With DFT-r2SCAN, we obtain for wurtz-stannite CdCu2S4Si (remark: without LO-TO splitting) a highest Γ-point phonon frequency of 518 1/cm.
With DFT-HSE06, we obtain for InPd5 in R32, #155 an electronic density of states near the Fermi level (within about 0.2 eV) of 0.407 states/eV per atom.
Calculations on YTiF6 in Fm-3m with DFT-r2SCAN yield a lattice constant a of 8.278 Å, a ρ of 2.936 g/cm^3 and an avg. NN distance r_NN of 1.991 Å.
With DFT-r2SCAN, we obtain for Ir5Nb3 in Amm2, #38 an average volume per atom of 15 Å3/atom.
With HISS+SOC, we obtain for CuGaHg2SSe3 in Cm, #8 a calculated bandgap of 1.1 eV.
With DFT-r2SCAN, we obtain for CaOPSc in Pmma, #51 a highest Γ-point phonon frequency of the simulation cell of 538.0 1/cm.
Calculations on AgCuHgSnTe4 in I-4, #82 with optPBE-vdW yield a ΔE_f of -0.1 eV per atom.
With evGW@r2SCAN, we obtain for As2Cs2HgNa2 in R-3m, #166 a calculated bandgap of 1.8 eV.
With r2SCAN+rVV10, we obtain for Ni6TiZn in Cmmm, #65 a ΔE_f of -0.2 eV per atom.
With PBEsol+DMFT, we obtain for B2Cr2In in Cmmm, #65 (+3% uniaxial strain along [010]) a maximum long-time d-shell magnetic moment in the paramagnetic phase of 0.394 μB, a largest instantaneous d-shell magnetic moment of 1.968 μB and an effective mass enhancement of 1.395.
With rigid-ion Morse (force field), we obtain for Ba2O8Sn3 in C2/m, #12 a shear modulus (VRH average) of 33.96 GPa, a Hill-averaged Young's modulus of 90.43 GPa, a Voigt-Reuss-Hill Poisson ratio ν_VRH of 0.331, a speed of sound (longitudinal, polycrystalline) of 4.766 km/s, a polycrystalline transverse sound velocity of 2.394 km/s and an elastic Debye temperature θ_D of 314.9 K.
With DFT-PBEsol, we obtain for BInSb6Y4 in Cm, #8 (remark: without LO-TO splitting) a highest Γ-point phonon frequency of 437 1/cm.
With DFT-r2SCAN, we obtain for FeW3 in Cmmm, #65 an electronic density of states near the Fermi level (within about 0.2 eV) of 0.512 states/eV per atom, an average v_F of 5.924 10⁵ m/s, a DOS spin polarization near E_F of 21.17 % and a largest on-site spin moment of 2.635 μB.
With r2SCAN+rVV10, we obtain for At6F3La2Y in Cm, #8 an average electron effective mass of 0.93 m0.
Calculations on SrCu2SiSe4 in I-42m with BEEF-vdW yield a hole effective mass (harmonic mean over directions) of 0.627 m0.
Calculations on GePb in Cm, #8 (on the lattice of SnGe) with DFT-PBEsol yield an electronic density of states near the Fermi level (within about 0.2 eV) of 0.370 states/eV per atom.
Calculations on 1T-TaSe2 in P-3m1 with rev-vdW-DF2 yield a lowest ω_opt(Γ) (< 0 if imaginary) of 150.2 1/cm.
Calculations on CdCs2S2 in Ibam, #72 with DFT-r2SCAN yield an average volume per atom of 35 Å3/atom.
Calculations on AsClSr2 in R-3m, #166 (+3% biaxial strain in the (0001) plane) with DFT-r2SCAN yield an E_strain of 11.47 meV/atom and an average in-plane stress (tensile positive) of 1.892 GPa.
With DFT-PBEsol, we obtain for O8Pt3 in R-3, #148 a ΔE_f of -0.3 eV per atom.
Calculations on CuAl2-type NiTa2 with rev-vdW-DF2 yield a calculated bandgap of 0.0 eV. When it is measured, the band gap is 0 eV (C16, a metal, no gap).
Calculations on AgAl2Co4Cu in Cmmm, #65 with DFT-HSE06 yield a calculated bandgap of 0.0 eV.
With LDA (VWN), we obtain for CsNbO3 in R3m an average electron effective mass of 1.58 m0.
With SOGGA, we obtain for As2Cs2K2Zn in R-3m, #166 a ΔE_f of -0.4 eV per atom.
With DFT-r2SCAN, we obtain for BaY in Cmmm, #65 a lowest ω_opt(Γ) (< 0 if imaginary) of 14.80 1/cm.
With DFT-r2SCAN, we obtain for CoIr3Ta2 in R-3m, #166 a calculated bandgap of 0.0 eV.
Calculations on AgCu2Ru3 in P4/mmm, #123 with DFT-HSE06 yield an electronic density of states near the Fermi level (within about 0.2 eV) of 0.789 states/eV per atom.
With PET-OMat-S (machine-learned potential), we obtain for Ga2SSe2TeZn in P1, #1 a shear modulus (VRH average) of 23.21 GPa, a Hill-averaged Young's modulus of 57.29 GPa, a highest Γ-point phonon frequency of the simulation cell of 302.5 1/cm, an enthalpy of mixing ΔH_mix from the P1 end members ZnGa2SSe3 and ZnGa2STe3 of 6.708 meV/atom, a Voigt-Reuss-Hill Poisson ratio ν_VRH of 0.234 and a speed of sound (longitudinal, polycrystalline) of 3.739 km/s.
With DFT-r2SCAN, we obtain for InPt5Si in P4/mmm, #123 a calculated bandgap of 0.0 eV.
With HSEsol, we obtain for K2CaCl4 in C2/m (-1% biaxial strain in the (010) plane) a calculated bandgap of 6.4 eV.
Calculations on InSn in P4/mmm, #123 (at 2 GPa) with optB88-vdW (remark: without LO-TO splitting) yield a highest Γ-point phonon frequency of 91 1/cm.
Calculations on GeSb4Se7 in P-3m1, #164 (+4.5% shear strain between [1-100] and [0001]) with optPBE-vdW (remark: without LO-TO splitting) yield a highest Γ-point phonon frequency of 199 1/cm.